| crystal | symmetry | system | method | remark | result |
|---|---|---|---|---|---|
| monoclinic HfO2 | P21/c | Tc on Hf's site, net spin 2 μB at charge +1 and 3 μB at charge 0 | HSE06 hybrid DFT | such barriers missed their lab check, and real ones can be far lower | Marcus-theory energy barrier to electron capture, initial charge +1 0.94 eV |
| monoclinic gallia | - | O monovacancy, O sublattice position coordinated by 3 Ga atoms, mean separation 1.91 Å, total spin magnetization 0 μB (charge state +2), 1 μB (charge state +1), metastable state of the +2 defect | DD-r2SCAN | one charge is never the lowest (negative U); one vibration describes it poorly; the host also self-traps holes; from an extrapolated curve; such barriers missed their lab check, and real ones can be far lower | activation barrier for capture of a hole at charge +1, Marcus model 0.37 eV |
| ZnO (zinc(II) oxide) | - | H–vacancy defect pair (Hᵢ–V_O), total magnetic moment 1 μB for q = +2 and 0 μB for q = +1, metastable configuration at q = +1 | r2SCAN meta-GGA | one charge is never the lowest (negative U); the pair isn't bound at some charges; one charge would lose its carrier to a band; from an extrapolated curve; such barriers missed their lab check, and real ones can be far lower | Marcus-theory energy barrier to electron capture, initial charge +2 0.06 eV; activation barrier for capture of a hole at charge +1, Marcus model 0.26 eV |
| Si (elemental silicon) | - | Ni–S defect pair (Niᵢ–S_Si), total magnetic moment 0 μB for q = +2 and 1 μB for q = +1 | HSE06 hybrid DFT | other motions may carry the capture; such barriers missed their lab check, and real ones can be far lower | Marcus-theory energy barrier to electron capture, initial charge +2 0.74 eV |
| α-quartz silicon dioxide | P3₂21, no. 154 | Pd substituting for Si, total magnetic moment 1 μB for q = -1 and 0 μB for q = -2, metastable configuration at q = -2 | HSE06 hybrid DFT | a lower electronic state was found; other motions may carry the capture; one vibration describes it poorly; a lower state was found; such barriers missed their lab check, and real ones can be far lower | Marcus-theory energy barrier to electron capture, initial charge -1 0.36 eV |
| AlN (aluminium nitride) | - | Sn substituting for Al, total magnetic moment 0 μB for q = +1 and 1 μB for q = 0 | HSE06 hybrid DFT | one charge is never the lowest (negative U); such barriers missed their lab check, and real ones can be far lower | Marcus-theory energy barrier to electron capture, initial charge +1 0.00 eV |
| monoclinic zirconium oxide | - | O monovacancy, O sublattice position coordinated by 3 Zr atoms, mean separation 2.09 Å, total spin magnetization 0 μB (charge state +2), 1 μB (charge state +1) | HSE06 hybrid DFT | such barriers missed their lab check, and real ones can be far lower | Marcus-theory energy barrier to electron capture, initial charge +2 0.05 eV |
| zincblende SiGe | - | vacancy–Ga defect pair (V_Si–Ga_Si), ordered-alloy cell, N↑ − N↓ equivalent to 0 μB with defect charge +1 and 1 μB with defect charge 0 | r2SCAN meta-GGA | the same atoms are lower as another defect; one charge would lose its carrier to a band; such barriers missed their lab check, and real ones can be far lower | Marcus-theory energy barrier to electron capture, initial charge +1 2.35 eV; classical hole capture barrier at charge 0 from the configuration coordinate diagram 0.07 eV; activation barrier for capture of a hole at charge 0, Marcus model 0.07 eV |
| 4H-carborundum | - | Nb substituting for Si, quasi-cubic Si site, spin moment 0 μB in charge state +1 and 1 μB in charge state 0 | HSE06 hybrid DFT | such barriers missed their lab check, and real ones can be far lower | Marcus-theory energy barrier to electron capture, initial charge +1 0.33 eV; classical hole capture barrier at charge 0 from the configuration coordinate diagram 2.08 eV; activation barrier for capture of a hole at charge 0, Marcus model 2.11 eV |
| zinc-blende GaAs | F-43m | vacancy of Ga, net spin 3 μB at charge 0 and 2 μB at charge -1 | HISS | the spin is unsure; such barriers missed their lab check, and real ones can be far lower | Marcus-theory energy barrier to electron capture, initial charge 0 0.86 eV; activation barrier for capture of a hole at charge -1, Marcus model 0.01 eV |
| GaP (gallium(III) phosphide) | - | Au substituting for Ga, total magnetic moment 1 μB for q = -1 and 0 μB for q = -2 | HSE06 hybrid DFT | such barriers missed their lab check, and real ones can be far lower | Marcus-theory energy barrier to electron capture, initial charge -1 2.02 eV; activation barrier for capture of a hole at charge -2, Marcus model 1.27 eV |
| wurtzite GaN | P63mc | interstitial N, net spin 2 μB at charge +1 and 1 μB at charge 0 | HSE06 hybrid DFT | such barriers missed their lab check, and real ones can be far lower | Marcus-theory energy barrier to electron capture, initial charge +1 0.02 eV; activation barrier for capture of a hole at charge 0, Marcus model 0.29 eV |
| cubic indium sesquioxide | - | In monovacancy, In sublattice position coordinated by 6 O atoms, mean separation 2.19 Å, total spin magnetization 0 μB (charge state -1), 1 μB (charge state -2), metastable state of the -1 defect | r2SCAN meta-GGA | one charge is never the lowest (negative U); a lower electronic state was found; less sure for a partly filled level; the host also self-traps holes; such barriers missed their lab check, and real ones can be far lower | activation barrier for capture of a hole at charge -2, Marcus model 0.01 eV |
| beta-trisilicon tetranitride | - | silicon–nitrogen divacancy (V_Si–V_N), N sublattice position coordinated by 3 Si atoms, mean separation 1.73 Å, total spin magnetization 0 μB (charge state -1), 1 μB (charge state -2), metastable state of the -1 defect | HISS | one charge is never the lowest (negative U); such barriers missed their lab check, and real ones can be far lower | activation barrier for capture of a hole at charge -2, Marcus model 0.37 eV |
| Ge (germanium) | - | C–vacancy pair (V_Ge–C_Ge), total magnetic moment 2 μB for q = -2 and 1 μB for q = -3 | HISS | the spin is unsure; such barriers missed their lab check, and real ones can be far lower | Marcus-theory energy barrier to electron capture, initial charge -2 0.02 eV; activation barrier for capture of a hole at charge -3, Marcus model 0.89 eV |
| sapphire (aluminium oxide) | - | Ru substituting for Al, total magnetic moment 1 μB for q = -2 and 2 μB for q = -3, metastable configuration at q = -2 | r2SCAN meta-GGA | one charge is never the lowest (negative U); the carrier changes its orbital on the way; from an extrapolated curve; such barriers missed their lab check, and real ones can be far lower | Marcus-theory energy barrier to electron capture, initial charge -2 0.14 eV |